First-principles data

[r2SCAN+rVV10] α-AlF3(01-12) at its fivefold-coordinated site, ligand transfer F* + Si(CH3)3(NMe2) → NMe2* + SiF(CH3)3, which hands NMe2 to a top Al atom (originally bonded to 5 F), 1.92 nm² surface cell (remark: the product has a lower form): length of the newly formed N-Al bond in the product = 1.82 Å